monoclinic Ga2O3 by r2SCAN → ⟨q_Bader⟩(Ga) 1.99 e, ⟨q_Bader⟩(O) -1.32 e
KCaCl3 in Cmcm by r2SCAN+rVV10 → ⟨q_Bader⟩(K) 0.86 e, ⟨q_Bader⟩(Ca) 1.60 e, ⟨q_Bader⟩(Cl) -0.82 e
Ti3CS3 in P2_1/m by r2SCAN → ⟨q_Bader⟩(Ti) 1.73 e, ⟨q_Bader⟩(C) -2.02 e, ⟨q_Bader⟩(S) -1.06 e
LaHfCuAs3 in P2_1/m by r2SCAN → ⟨q_Bader⟩(La) 1.67 e, ⟨q_Bader⟩(Hf) 1.84 e, ⟨q_Bader⟩(Cu) 0.12 e, ⟨q_Bader⟩(As) -1.21 e
Bi2MnS4 in Fd-3m by r2SCAN+rVV10 → ⟨q_Bader⟩(Bi) 1.39 e, ⟨q_Bader⟩(Mn) 1.26 e, ⟨q_Bader⟩(S) -1.01 e
Mg6CoIn2 in P-62m by r2SCAN → ⟨q_Bader⟩(Mg) 1.41 e, ⟨q_Bader⟩(Co) -4.00 e, ⟨q_Bader⟩(In) -2.22 e
Ti5PtZn2 in I4/mmm by r2SCAN → ⟨q_Bader⟩(Ti) 0.91 e, ⟨q_Bader⟩(Pt) -2.60 e, ⟨q_Bader⟩(Zn) -0.99 e
Y2Rh6P in Fm-3m by r2SCAN → ⟨q_Bader⟩(Y) 1.74 e, ⟨q_Bader⟩(Rh) -0.59 e, ⟨q_Bader⟩(P) 0.08 e
CaPdCuAs2 in I-4m2 by r2SCAN → ⟨q_Bader⟩(Ca) 1.44 e, ⟨q_Bader⟩(Pd) -0.40 e, ⟨q_Bader⟩(Cu) 0.18 e, ⟨q_Bader⟩(As) -0.61 e
C17H16O2 in P-1 by r2SCAN+rVV10 → ⟨q_Bader⟩(C) 0.09 e, ⟨q_Bader⟩(H) 0.05 e, ⟨q_Bader⟩(O) -1.18 e
CsGdCdS3 in Cmcm by r2SCAN+rVV10 → ⟨q_Bader⟩(Cs) 0.83 e, ⟨q_Bader⟩(Gd) 1.93 e, ⟨q_Bader⟩(Cd) 0.77 e, ⟨q_Bader⟩(S) -1.18 e
Ba3PtAu in Cmmm by r2SCAN → ⟨q_Bader⟩(Ba) 1.10 e, ⟨q_Bader⟩(Pt) -1.77 e, ⟨q_Bader⟩(Au) -1.52 e